Simulation summary

Compound; Space group; Case; Method; Remark; Surface energy [J m-2]; expt.
zinc-blende TaC (110); -; thickness t = 8.4 Å; LDA; -; 2.6; TaC (phase not stated): mean surface energy 1.29 J/m² (1373 K)
wolframite-type ScTaO4 (010); -; thickness t = 5.7 Å; WC; doubtful: it includes the strain energy of another functional's geometry; 1.0; -
L10 NiFe (110); -; thickness t = 3.5 Å; r2SCAN; doubtful: it includes the strain energy of another functional's geometry; 2.5; -
Ti7C2N5 (100); C2/m, #12; thickness t = 9.4 Å; RPBE; -; 1.9; -
orthorhombic CrB (001); -; thickness t = 8.7 Å; PBEsol; doubtful; 4.4; -
fluorite-type CoSi2; Fm-3m; (111) surface, 12.4 Å film; LDA; doubtful: it includes the strain energy of another functional's geometry; 1.7; -
RuIr5 (010); C2/m, #12; thickness t = 4.0 Å; PET-OMat-S (machine-learned potential); -; 2.8; -
Heusler ZrCu2Al (110); Fm-3m, #225; thickness t = 6.6 Å; EAM (force field); -; 1.7; -